First-principles data

| crystal | theory | remark | result |
|---|---|---|---|
| Zr₃Au on O-terminated diamond(111) | r2SCAN with HSE06 band edges | this method failed its lab check | electron barrier 4.02 eV; hole barrier 1.28 eV |
| TaRu(101) covered by YZn(110) | r2SCAN+rVV10 | - | work of separation 3.29 J/m²; shortest distance across 2.72 Å; contact potential -1.00 eV |
| AgMg(110) on HfO₂(1̄11) (baddeleyite structure) | r2SCAN+rVV10 with HSE06 band edges | - | electron barrier 1.51 eV |
| Ge₂Sb₂Te₅(0001)/YOF(0001) junction | r2SCAN+rVV10 with HSE06 band edges | - | valence offset (film less substrate) 2.83 eV; conduction offset (film less substrate) -3.50 eV |
| Rh(001) on Ca-terminated CaSnO₃(010) (orthorhombic perovskite type) | r2SCAN+rVV10 | - | spacing 2.23 Å |
| monolayer InSe on Ti(0001) | r2SCAN+rVV10 with HSE06 band edges | the sheet didn't stay whole; this method failed a lab check: a barrier's change between two contacts, against spectra | electron barrier 1.032 eV; hole barrier 1.38 eV |
| RhSi(110) on top of TmOI(001) | r2SCAN+rVV10 with HSE06 band edges | this method failed a lab check: a barrier's change between two metals on one substrate; 4f levels left out | electron barrier 2.21 eV; hole barrier 1.80 eV |
| P4/nmm Ta2Se(001) on Fd-3m YRh2(100) | r2SCAN+rVV10 | - | work of separation 1.57 J/m²; shortest distance across 2.42 Å; contact potential -0.61 eV |
| Ru₂Si on Si(001), with Be segregated at the interface | r2SCAN | - | interface energy -0.20 J/m² |
| BaTiO₃/SrZrO₃ heterojunction on PbSnO₃(001) | a dielectric-dependent hybrid + SOC | - | hole barrier from the first layer into the second 0.916 eV; calculated first layer's gap 3.064 eV; calculated second layer's gap 5.913 eV |
| Zr₂Si on AlGaN₂(0001̄) | r2SCAN with HSE06 band edges | this method failed its lab check | electron barrier 1.23 eV; hole barrier 2.95 eV |
| hexagonal Co(101̄1) covered by YAlO₃(110) | r2SCAN+rVV10 | this method missed its lab check | electronic permittivity of the film along the normal 3.87 |